* bare hexagonal La2O3(0001), band of the symmetric C-H stretch of CH3 bonded to N (one mode per cell) at the reacting site after the step SiMe3(NMe2) → SiMe3* + NMe2*, 1.2 nm² cell: rev-vdW-DF2 (remark: the product may have lower forms) mean bond length ⟨r⟩ of the stretching bonds 1.113 Å
* the reaction CF3C(O)2CC(CF3)O* → CF3C(O)CC(CF3)O* + O* on Ir(100): optB88-vdW//rev-vdW-DF2 (remark: the same calculation in rev-vdW-DF2 missed its lab check) activation energy from the adsorbed reactant 0.21 eV